r2SCAN run on Li11Sn4 in Pm-3m finished: calculated density = 3.24 g/cm³, cohesive energy = 2.38 eV per atom, DOS at EF = 0.41 per eV per atom
r²SCAN+rVV10 run on caesium silver bismuth iodide in I4/m, No. 87 finished: calculated density = 5.21 g/cm³, decomposition energy ΔEd (compound minus competing phases) = 9 meV atom⁻¹, cohesive energy = 2.60 eV per atom
r2SCAN run on La2O(CN2)2 in Pm, No. 6 finished: calculated density = 4.68 g/cm³, cohesive energy = 6.41 eV per atom
r2SCAN run on CaNb2O4 in Pnnm, No. 58 finished: calculated density = 5.48 g/cm³, decomposition energy ΔEd (compound minus competing phases) = 53 meV atom⁻¹, cohesive energy = 6.63 eV per atom
r²SCAN+rVV10 run on MnV2Br6 in Pnn2, No. 34 finished: calculated density = 4.65 g/cm³, cohesive energy = 3.68 eV per atom
r²SCAN+U run on manganese(III) arsenate in C2/c, No. 15 finished: calculated density = 4.54 g/cm³, decomposition energy ΔEd (compound minus competing phases) = 4 meV atom⁻¹
r²SCAN+rVV10 run on Na2Se in Cmce finished: calculated density = 2.83 g/cm³, decomposition energy ΔEd (compound minus competing phases) = 69 meV atom⁻¹, cohesive energy = 2.84 eV per atom [experiment: Na2Se (Fm-3m): density = 2.625 g/cm³ (283 K), cohesive energy = 2.72 eV per atom (heats of formation)]
r2SCAN run on YSc2UO6 in Pmc21, No. 26 finished: calculated density = 6.75 g/cm³, decomposition energy ΔEd (compound minus competing phases) = 42 meV atom⁻¹, cohesive energy = 7.15 eV per atom
r²SCAN+rVV10 run on mercury dibromide in Pnma, No. 62 finished: calculated density = 6.42 g/cm³, decomposition energy ΔEd (compound minus competing phases) = 14 meV atom⁻¹, cohesive energy = 1.76 eV per atom [experiment: HgBr2 (Cmc21): cohesive energy = 109.1 kcal/mol (298 K); HgBr2 (rhombic, Cmc21): density = 6.109 g/cm³ (298 K)]
r²SCAN+U run on cobaltic fluoride in Imma, No. 74 finished: calculated density = 3.84 g/cm³, decomposition energy ΔEd (compound minus competing phases) = 13 meV atom⁻¹ [experiment: CoF3 (hexagonal, R-3c): density = 3.88 g/cm³]
r²SCAN+rVV10 run on Rb2Pt3Te4 in Fmmm, No. 69 finished: calculated density = 7.55 g/cm³, decomposition energy ΔEd (compound minus competing phases) = 32 meV atom⁻¹, cohesive energy = 4.00 eV per atom
r2SCAN run on Ni3BeGa2 in P4/mmm, No. 123 finished: calculated density = 8.25 g/cm³, decomposition energy ΔEd (compound minus competing phases) = 58 meV atom⁻¹, cohesive energy = 4.27 eV per atom, DOS at EF = 0.52 per eV per atom